Computed values

With r2SCAN, we obtain for PbPt$_2$Mg$_2$ (space group P4/mbm, #127) a bulk modulus of 101 GPa.